Simulation summary

compound & case & functional & remark & ²⁹Si isotropic hf coupling (Axx + Ayy + Azz)/3 [MHz] & silicon-29 dipolar hyperfine coupling constant (A∥ − A_iso)/2 [MHz] \\
\hline
Si & defect pair of substitutional Au and Li at an interstitial site, charge 0, spin 1, about C3v symmetry, nucleus: Si with 3 Si at 2.33 Å and 1 Au at 2.36 Å, 2.36 Å from the atom with the most spin & r²SCAN on HSE06 geometries & the ground state is unsure; rough, as it's sensitive to the k-mesh; the isotropic part lacks core polarization & 16.8 & 1.12 \\
zincblende CSi & W at the Si position, 3C polytype, charge +1, spin 1/2, about D2d symmetry, nucleus: Si with 4 C at 1.88 to 1.89 Å, 4.36 Å from the atom with the most spin, mean of 4 alike & HSE06 & the isotropic part lacks core polarization & -1.36 & -0.20 \\
β-N4Si3 & Ag at the Si position, charge -2, spin 1/2, about Cs symmetry, nucleus: Si with 4 N at 1.66 to 1.75 Å, 3.13 Å from the atom with the most spin & DD-PBE0 on HSE06 geometries & the isotropic part lacks core polarization & 13.1 & -1.36 \\